At the DFT-r2SCAN level, YRuGe [I4/mmm] shows an unscreened plasma energy of the conduction electrons of 2.80 eV, a lowest bare plasma energy over all polarisations of 1.68 eV, a lowest bulk plasmon energy of 14.76 eV, a solar absorptance α_s (opaque) of 48 %, a visible transmittance T_vis at a film thickness of 10 nm of 18 % and a bandwidth of hyperbolic dispersion of 0.00 eV.